DFT results

monoclinic P$_{3}$Sr$_{2}$ [P2$_{1}$/c] by r2SCAN+rVV10 → d$_{NN}$(P–P) 2.24 angstrom, shortest Sr–P bond length 2.98 angstrom